wurtzite AlN [P63mc], S on N's site next to Ti on Al's site, charge +1, spin 1/2, about Cs symmetry, nucleus: N with 3 Al at 1.88 to 1.91 Å and 1 Ti at 1.91 Å, 1.91 Å from the atom with the most spin; HSE06 hybrid DFT; nitrogen-14 hyperfine interaction tensor eigenvalue closest to zero -2.41 MHz; principal component of A(¹⁴N) with the second-largest magnitude -3.08 MHz; largest-magnitude principal component of the nitrogen-14 hyperfine interaction -3.31 MHz; core contribution to A_iso(¹⁴N) 1.33 MHz
wurtzite GaN [P63mc], K on Ga's site, charge 0, spin 1, about Cs symmetry, nucleus: N with 4 Ga at 1.92 to 1.96 Å, 2.84 Å from the atom with the most spin, mean of 2 alike; HSE06 hybrid DFT; nitrogen-14 hyperfine interaction tensor eigenvalue closest to zero 0.96 MHz; principal component of A(¹⁴N) with the second-largest magnitude 0.96 MHz; largest-magnitude principal component of the nitrogen-14 hyperfine interaction 4.61 MHz; core contribution to A_iso(¹⁴N) -1.14 MHz